DFT results

Re4FeSi3 [I4/mcm]
functional: revTPSS
net spin moment: 0.21 μB per atom

MnCo$_{4}$ (110) [No. 87], 3.9-Å-thick slab
functional: r²SCAN+SOC
net spin moment: 2.29 μB per atom

NaRuF6 [C2]
functional: DFT (PBEsol)
net spin moment: 0.38 μB per atom

KUF6 [R-3]
functional: EV93
net spin moment: 0.12 μB per atom

Zr$_{2}$Ir$_{2}$FeCo [No. 12]
functional: DFT (PBEsol)
net spin moment: 0.36 μB per atom

IrCo$_{7}$Ni$_{2}$ (100) [No. 12], 6.2-Å-thick slab
functional: DFT (PBEsol)
net spin moment: 1.40 μB per atom

NbMnFeAl [F-43m], (110) surface, 4.2 Å film
functional: DFT (LDA)
net spin moment: 0.64 μB per atom

CoPdNi$_{2}$ (11-20) [No. 156], 5.1-Å-thick slab
functional: DFT (PBEsol)
net spin moment: 0.89 μB per atom

Rb2CuCl2Br2 [Cmce]
functional: DFT (LDA)
net spin moment: 0.14 μB per atom

scheelite-type holmium vanadate (001), 11.1-Å-thick slab
functional: DFT (PBEsol)
net spin moment: 0.67 μB per atom

Ag$_{2}$PdCoF$_{6}$ (110) [No. 2], 6.4-Å-thick slab
functional: DFT (PBEsol)
net spin moment: 0.30 μB per atom

Fe$_{5}$CoPtNi$_{5}$ [No. 8]
functional: DFT (PBEsol)
net spin moment: 1.52 μB per atom